Simulation summary

| formula | space group | system | method | remark | result |
|---|---|---|---|---|---|
| (0001)-oriented β-Si<sub>3</sub>N<sub>4</sub> with 6.0 NH<sub>2</sub> and 6.0 NH surface species per nm² | - | band of the C-H stretch of CH3 bonded to N (mixed with the antisymmetric C-H stretch of CH3 bonded to N; the 2nd highest in wavenumber of 3 such; 3 modes per cell) at the reacting site after the step N-H* + Hf(NMe2)4 → N-Hf(NMe2)3* + HNMe2, cell area 1.5 nm² | DFT-PBEsol | such values missed their lab check in r2SCAN+rVV10; the product may have lower forms | harmonic band position averaged over modes with intensities as weights 2874 cm^-1 |
| one magnesium atom incorporated on the nickel sublattice of NiSi<sub>2</sub> at 0.7 Å below the silicon-terminated (111) face | - | Mg does not stay on-site when relaxed | BEEF-vdW on rescaled rev-vdW-DF2 geometries | the same calculation in rev-vdW-DF2 missed its lab check on pure metals | formation energy of substitutional Mg on the Ni site, referenced to solid Mg and ferromagnetic solid Ni 1.65 eV |
| clean Ru(0001) surface | - | reaction C5HF6O2* + H2 → Hhfac + H* at a full inhibitor layer of hexafluoroacetylacetone (enol) (bound by Hhfac → C5HO2F6* + ½ H2; 2.5 per nm²), 1.57 nm² supercell | optB88-vdW//r2SCAN+rVV10 | r2SCAN+rVV10 missed its lab check on layers' densities and losses | energy of the transition state with respect to the separated reactants 0.32 eV; reaction energy with the products still adsorbed, referenced to the separated reactants -0.46 eV; reaction energy including product desorption, relative to the separated reactants 1.38 eV; byproduct desorption energy, E<sub>des</sub> 1.84 eV |
| bromine-terminated silicon (100) in the 2×1 reconstruction (one Br at each end of every dimer) | - | one impact of a neutral 5 eV H atom, incident along the normal, aimed at a point 0.1 Å from the highest Si atom, on a line that passes 0.77 Å from Br 2.1 Å above the top and 0.10 Å from Si at the top, slab at 0 K | r2SCAN molecular dynamics | the total energy wasn't well conserved; one trajectory, not a mean | kinetic energy of the remaining atoms at the end of the simulation (144 fs) 1.93 eV; ΔE<sub>pot</sub>(t<sub>end</sub> = 144 fs) 2.90 eV; energy dissipated by the damping representing the surrounding solid by the end of the 144 fs run 0.10 eV |
| heavily yttrium-doped β-Ga<sub>2</sub>O<sub>3</sub> (C2/m) with dopants occupying 4.17% of the gallium sites (1.6×10²¹ atoms/cm³) | - | ordered array of neutral impurities, 6 nearest-neighbor O, pure host's r2SCAN lattice, local symmetry C<sub>s</sub>, spin-orbit coupling neglected | HSE06 on r2SCAN geometries | not checked against measurements | host-band free-carrier density normalised to the dopant density 0.00; calculated undoped host band gap 4.149 eV; calculated minimum filled-to-empty band gap E<sub>gap</sub> of the doped material across the Brillouin-zone sampling points 4.305 eV |
| the aqueous cleavage of the Nb-N bond of NbO(OH)2-NHNbO(OH)2 (a cluster model of the oxidised surface of a nitride of Nb) by HCl | - | 3 further explicit waters, etchant at 1 mol/L, its parts already together, a path on which the metal first binds the new group | ωB97M-V/SMD//B3LYP-D4 | this method missed its lab check; no saddle was found, so a constrained structure stands in for it; includes the metal's uptake of water; the metal may hold too few waters; forms with a further bridge, which can be much lower, were left out | G(TS2) − G(separated reactants) for the Nb–N bond-breaking step at 25 °C -59.0 kJ mol⁻¹ |
| amorphous mixed oxide of indium, gallium and zinc in the atomic proportions 1:3:2 | - | Zn atom (neighbours O at 1.91, 1.99, 2.04 and 2.15 Å; H at 1.71 Å; nearest metal Ga at 2.98 Å; 1.71 Å from the defect) at interstitial H (charge 0; as H on metal; nearest metals Zn at 1.7 Å, Zn at 1.9 Å, Zn at 2.7 Å, In at 2.8 Å and Zn at 2.8 Å) | DFT-r2SCAN | a learned potential made the glass; the isotropic part lacks core polarization; this form is never the stable one in HSE06 | isotropic ⁶⁷Zn hyperfine coupling constant -2.9 MHz; ⁶⁷Zn hyperfine tensor eigenvalue closest to zero -11.1 MHz; ⁶⁷Zn HFC tensor principal value of intermediate magnitude -15.7 MHz; ⁶⁷Zn hyperfine tensor eigenvalue of greatest magnitude 18.2 MHz |
| a-SiO<sub>2</sub> slab with 4.1 surface OH per nm² | - | inhibitor layer of methoxytrimethylsilane (bound by SiMe3(OMe) + H* → SiC3H9* + CH4O), 1.45 nm² supercell | HSE06-D3(BJ)//r2SCAN+rVV10 | r2SCAN+rVV10 missed its lab check on layers' densities and losses; one patch of a glass that a learned potential made; the slab has a lower form; this layer may not form | saturation packing density, limited by available sites or by a loss of over 0.5 eV in energy gain relative to the first molecule 2.8 molecules per nm² |
| Si(001) with an overlayer of Al<sub>2</sub>O<sub>3</sub> | - | O atom (bonded to 2 Si at 1.72 to 1.73 Å and 1 Al at 1.97 Å; 0.2 Å into the amorphous Al2O3 from the interface) in a stack | DFT-HSE06 | one small model of the interface | O IAO charge (ground state) -0.85 e |
| one N atom replacing O in a Mo(110)/m-HfO<sub>2</sub>(010)/Mo(110) heterostructure enriched in O by 5.6 atoms/nm² | - | mixed Hf/Mo site (2 Hf, 1 Mo), 1.7 Å from the electrode's outermost plane at interface 1, 9.4×10¹³ cm⁻² | DFT-r2SCAN | one site in one model | electron transfer to the electrode from the defect (QTAIM/Bader), number of electrons -0.29; nearest-neighbour distance of the N atom (N–Mo) 1.9 Å; atoms-in-molecules (AIM) net charge on the nitrogen atom -1.52 e |
| a-HfO<sub>2</sub> slab with 6.7 surface OH per nm² | - | reaction HfCl4 → HfCl3* + Cl* at a full inhibitor layer of 2,2,6,6-tetramethyl-3,5-heptanedione (enol) (bound by Hthd + OH* → C11H19O2* + H2O; 1.7 per nm²), 1.19 nm² supercell | r2SCAN+rVV10 | not checked against measurements; from a constrained structure, not a true saddle; one patch of a glass that a learned potential made; the top may be a constrained point on the way into the layer | energy of the transition state with respect to the separated reactants 0.86 eV; increase in TS energy caused by the inhibitor, relative to the uninhibited surface, each at its best site 3.14 eV |
| H transfer from adsorbed acac to the Rh(211) surface to form adsorbed CH<sub>3</sub>C(O)CHC(CH<sub>2</sub>)O | - | acac: acetylacetonate | r2SCAN+rVV10//rev-vdW-DF2 | the same calculation in rev-vdW-DF2 missed its lab check; the slab's lower magnetic state isn't used | forward activation barrier from the adsorbed reactant 0.52 eV |
| clean W(100) surface | - | one impact of a neutral 15 eV He atom, normally incident, aimed 1.19 Å from a top-layer W atom and 1.11 Å from one 1.5 Å deep, substrate temperature 0 K, depths relative to the highest substrate atom, negative above it | r2SCAN molecular dynamics | one trajectory, not a mean | distance from the projectile to the nearest atom at 45.8 fs 3.98 Å |
| Al<sub>3</sub>Ni | Pnma | Ni self-interstitial | r2SCAN + defect scattering theory | not checked against measurements | average residual resistivity per at.% over crystal directions, dilute limit 11.0 μΩ cm per at.%; a-axis residual resistivity per atomic percent in the dilute limit 12.2 μΩ cm per at.%; b-axis residual resistivity per atomic percent in the dilute limit 9.63 μΩ cm per at.%; c-axis residual resistivity per atomic percent in the dilute limit 11.0 μΩ cm per at.% |
| hexagonal wurtzite AlN containing lanthanum on 16.7% of cation sites, arranged as whole columns along [0001] | - | Al<sub>40</sub>La<sub>8</sub>N<sub>48</sub> supercell, zero stress, monodomain | DFT-HSE06 | not checked against measurements | piezoelectric tensor element e33 0.93 C/m2; piezoelectric tensor element e31 -0.50 C/m2; piezoelectric tensor element e15 -0.53 C/m2; piezoelectric stress constant e<sub>31</sub>,f of a clamped thin film -0.75 C/m2 |
| GaN(0001), with three Cl for every four top Ga atoms | - | band of the Ga-Cl stretch of Cl bonded to Ga (mixed with the motion of the slab's own bonds; 3 modes per cell), cell area 1.0 nm² | DFT-PBEsol | the slab has an unscreened polarization field; less sure, as it couples to atoms that were held | harmonic band position averaged over modes with intensities as weights 395 cm^-1 |
| porous OSG (SiCOH) with CH3/Si = 2/3 (Si<sub>27</sub>C<sub>18</sub>O<sub>45</sub>H<sub>54</sub> cell) | - | reaction Si-CH3 + NH3 → Si-NH2 + CH4 of one molecule with one Si-CH3 bond, TS structure, single representative site, starting from Si-C length 1.84 Å, attacked Si coordination 3 O + 1 C, leaving C coordination 3 H + 1 Si, angles at C of 111, 111 and 112 deg to the bond | r2SCAN+rVV10 | the glass is a bond-switching model | imaginary wavenumber ν̃‡ with the spectator glass atoms fixed 1199 cm^-1; interatomic distance from the attacked Si center to the leaving-group C 2.37 Å; Si–N distance (attacked atom to the molecule's N) 1.86 Å; N(molecule)–H(transferred) distance 1.18 Å; distance of the transferred hydrogen atom from the leaving carbon atom 1.52 Å |
| single W atom on suspended single-layer 1H-NbS<sub>2</sub> with one V_S in the top face | - | at its energetically most favourable site | rev-vdW-DF2 | a lower state that displaces an atom of the sheet isn't counted | vertical displacement from the sheet midplane, upward positive 1.26 Å; atoms-in-molecules (AIM) charge on W 0.67 e; Hirshfeld moment on W 0.17 Bohr magnetons; spin moment of the whole cell (N↑ − N↓) 0.35 Bohr magnetons; shortest W–S interatomic distance 2.38 Å; shortest W–Nb interatomic distance 2.56 Å |
| pristine NiAl (110) facet | - | reacted W(CO)6 (split into C5O5W (on Al and Ni) and CO (on Ni)), adsorbed at a surface density of 1.08 × 10¹⁴ per cm² | r2SCAN on r2SCAN+rVV10 geometries | other products may be lower | work function of the adsorbate-covered surface 5.17 eV |
| TiN(100) (clean surface) | - | reaction MoOCl4 → MoOCl3* + Cl*, 1.16 nm² supercell | rev-vdW-DF2//r2SCAN+rVV10 | r2SCAN+rVV10 missed its lab check on barriers; other bonds change too | energy of the transition state with respect to the separated reactants -4.47 eV |
| gallium zinc oxide (amorphous, 5 Ga per 1 Zn) | - | Ga atom (bonded to 5 O; to 4 O without the defect; 2.41 Å from the defect) at interstitial H (charge -1; as a hydroxyl; nearest metals Ga at 2.3 Å, Ga at 2.4 Å, Ga at 2.4 Å, Ga at 2.9 Å and Ga at 3.0 Å) | HSE06 on r2SCAN geometries | such values missed their lab check; a learned potential made the glass; metals trap two of the electrons, and in HSE06 such forms are almost never as stable as charge +1 | ⁷¹Ga quadrupolar coupling constant C_Q 9.5 MHz |
| nickel monosilicide (NiSi) | Pnma | freestanding 3.06 nm thick membrane with (001) surface orientation, made, 44 atomic layers thick, Si surface and Ni subsurface layers on each side, 0.59 Å apart before relaxation | DFT-r2SCAN | this method missed its lab check on elements' work functions | WF 4.54 eV |
| the reaction SiH3OC(CH3)(CHC(CH3)(O))* → acac* + SiH3* on Cu(111) | - | acac: acetylacetonate | RPBE//rev-vdW-DF2 | not checked against measurements; a lower, chelated state may have been missed | Δ<sub>r</sub>E for separately adsorbed species -0.05 eV |
| the gas-phase protolysis Zn(CH3)2 + HCl → Zn(CH3)Cl + CH4 | - | - | transition-state theory with Eckart tunneling on CCSD(T)//ωB97X-D3(BJ) | the same calculation in ωB97M-V missed its lab check on rates; its basis overbinds saddles with such heavy atoms, so the barrier is probably too low | log10 k<sub>HPL</sub> at 100 °C (k in cm³/molecule/s) -17.0; log10 k<sub>HPL</sub> at 200 °C (k in cm³/molecule/s) -16.0; log10 k<sub>HPL</sub> at 300 °C (k in cm³/molecule/s) -15.4; log10 k<sub>HPL</sub> at 400 °C (k in cm³/molecule/s) -14.9 |